We ran r2SCAN+rVV10 on orthorhombic Rb2Pt3Te4 (Fmmm, no. 69) and found that its m*_DOS,e is 0.85 m0, its electron effective mass in the lightest direction is 0.33 m0, its m*_e along the heaviest axis is 1.05 m0, its splitting between the lowest and next conduction bands at the conduction band minimum is 1.02 eV, its density of states effective mass of holes m_dh is 0.74 m0 and its effective hole mass m_h* along the direction of smallest mass is 0.34 m0. When tetragonal BiThN (P4/nmm, no. 129) is calculated with r2SCAN+rVV10, the width of the energy window where the principal components of Re ε differ in sign is 1.64 eV, the CIELAB chroma is 12, the L* is 74, the colour coordinate a* is 3, the colour coordinate b* is 11 and the minimum plasma frequency over polarization directions is 1.20 eV. When rhombohedral Sc3CuN (R-3c, no. 167) is calculated with the learned potential PET-MAD, at its own relaxed structure and not DFT's, the volume per atom (ML potential) is 16.25 Å³/atom, the E_f (MLIP) is -1.021 eV atom⁻¹ and the energy above competing phases from a machine-learned potential is -15 meV per atom. We ran hybrid DFT (HSE06) on rhombohedral SrSn2As2 (R-3m, no. 166) and found that its magnetization M is 0.0 μB per atom. We ran DFT (r2SCAN) on hexagonal HfZrS2 (P-6m2, no. 187) and found that its calculated E_gap is 0.0 eV. When Ba2N (P-3m1) is calculated with DFT (r2SCAN), the formation energy is -0.6 eV atom⁻¹. When tetragonal SrCrO3 (P4/mmm, no. 123) (element: Cr) is calculated with PBEsol+U+V (U and V by linear response), the PBEsol+U+V band gap is 1.68 eV. When 1T-HfS2 (P-3m1, no. 164) is calculated with a fit to the RPA's screening (on r2SCAN's bands), the inverse screening length is 1.30 Å⁻¹. When tetragonal MgCd(SCN)4 (I-4, no. 82) is calculated with DFT (r2SCAN), the formation energy is -0.2 eV atom⁻¹. When monoclinic CsInGeTe4 (P2, no. 3) is calculated with hybrid DFT (HSE06), the calculated smallest direct gap is 1.16 eV. We ran DFT (PBE) on monoclinic Rb2Th2O5 (C2/m, no. 12) and found that its density ρ is 6.10 g/cm³, its formation energy with respect to competing phases is 59 meV per atom and its E_coh per atom is 6.22 eV atom⁻¹. We ran DFT (r2SCAN) on CaNbO3 (Pnma) (wavelength: 633, thickness: 10) and found that its minimum plasma frequency over polarization directions is 3.30 eV, its intermediate-to-maximum principal plasma frequency ratio is 0.96, its energy width ΔE of the transparent range above the lowest plasmon resonance is 2.61 eV, its spectral reflectance at 633 nm is 45 %, its plasmonic quality factor −ε_1/ε_2 at 633 nm is 1.07 and its L* is 41. We ran r2SCAN+rVV10, averaged at 300 K on trigonal Tl2SeO3 (P321, no. 150) and found that its direction-averaged hole mass is 0.77 m0. When orthorhombic HgZn2 (Cmmm, no. 65) is calculated with DFT (r2SCAN), the density ρ is 10.60 g/cm³, the formation energy with respect to competing phases is 148 meV per atom, the E_coh per atom is 0.98 eV atom⁻¹ and the DOS at the Fermi level is 0.30 per eV per atom. We ran a calculation of effective masses (r2SCAN on HSE06's structure, without spin-orbit coupling) on double perovskite Ba2InNbO6 and found that its effective hole mass m_h* along the direction of smallest mass is 2.13 m0, its effective hole mass m_h* along the direction of largest mass is 2.13 m0, its vertical energy spacing from the valence band edge to the next band below is 0.00 eV, its minimum energy separation to the next conduction band for states near the CBM is 0.20 eV, its minimum VB1–VB2 splitting over states near the VBM is 0.00 eV and its average effective mass of the heavier carrier (r2SCAN) is 2.43 m0. We ran r2SCAN+rVV10 on BaPb2As2 (P-3m1) and found that its volume is 33 Å³/atom. We ran r2SCAN+rVV10 on CsSnSb (P63mc) and found that its density ρ is 5.08 g/cm³, its formation energy with respect to competing phases is -13 meV per atom and its E_coh per atom is 2.80 eV atom⁻¹. We ran DFT (r2SCAN) on monoclinic CsIn(CO3)2 (C2/c, no. 15) and found that its density ρ is 4.28 g/cm³, its formation energy with respect to competing phases is 21 meV per atom and its E_coh per atom is 5.25 eV atom⁻¹. When Ca4Pd7Ge6 (Im-3m) is calculated with a learned potential, quasi-harmonic to first order, on a structure that the potential relaxed and DFT didn't, the orientationally averaged coefficient of linear thermal expansion α at 300 K from a machine-learned interatomic potential is 16.3 10⁻⁶/K, the mean linear thermal expansion coefficient from 300 to 1000 K predicted by a machine-learning potential is 16.8 10⁻⁶/K, the MLIP-predicted mode-averaged Gruneisen parameter at T = 300 K is 1.97, the α_V K_T (300 K, ML potential) is 4.31 MPa/K, the axial thermal expansivity along a at T = 300 K using a machine-learned force field is 16.3 10⁻⁶/K and the MLIP-predicted axial thermal expansion coefficient α_b at 300 K is 16.3 10⁻⁶/K. When tetragonal AgSrTeF (P4/nmm, no. 129) is calculated with r2SCAN+rVV10 with independent particles and HSE06's gap, where absorption reaches 1 per μm, the photon energy at α = 1 × 10⁴ cm⁻¹ is 2.34 eV. When monoclinic LiAl(CN2)2 (C2/m, no. 12) is calculated with r2SCAN, of the electrons alone, at long wavelengths, the refr. index is 1.854 and the n_max − n_min is 0.583. We ran r2SCAN with independent particles and HSE06's gap, at long wavelengths on hexagonal InGaO3 and found that its Δn(ω→0) in the IPA is 0.022 and its static refractive index in the independent-particle approximation is 1.94. When rhombohedral WO3 (R3, no. 146) is calculated with DFT (r2SCAN), the formation energy is -2.3 eV atom⁻¹. Measurements on WO3 (P21/c) find a formation enthalpy of -201.45 kcal/mol (298 K, yellow form). We ran r2SCAN+rVV10 on orthorhombic Zn2NF (Pmc21, no. 26) and found that its density ρ is 5.31 g/cm³, its formation energy with respect to competing phases is 8 meV per atom and its E_coh per atom is 3.28 eV atom⁻¹.